With PBEsol, we obtain for trigonal CoPdSn2(10-10) surface [P-3m1] (10.2 Å film) a mean distance to the nearest neighbour of 2.553 Å, a distance between the film's outermost nuclei of 8.585 Å and a shortest distance between two atoms of 2.476 Å.
With PBEsol, we obtain for a thin (101)-oriented layer of RbIF (about 8 Å thick (on the ordered crystal's own axes), with K for the outermost Rb) a theoretical band gap of 1.50 eV.